DFT results

According to MACE-MPA-0 (machine-learned potential), a neutral Rh vacancy (site 1 of 5) in Rh14CuAl (P4/mmm) (32-atom cell, from the pure elements) has a defect formation enthalpy ΔH<sub>f</sub> of 1.72 eV. At the DFT (PBEsol) level, a neutral Cu vacancy defect in Cu2 Mg1 Rh1 (P4/mmm) (32-atom cell, chemical potentials of the pure elements) shows a defect formation enthalpy ΔH<sub>f</sub> of 1.41 eV.